Calculated properties

Compound  Space group  Case  Method  PD bandwidth [GHz]  Quantum efficiency η at λ = 193 nm [%]  Bandwidth-efficiency product (BEP) [GHz]  Saturation photocurrent per unit area [A/cm²]
BeAl$_{2}$GeN$_{4}$  Pmn2$_{1}$  wavelength: 193, thickness: 2000, diameter: 80, bias: 5, gap: HSE06, bands: semilocal  a photodiode's simulation (drift-diffusion, with HSE06's gap and AMSET on r2SCAN's bands)  13.92  100  13.92  1595.3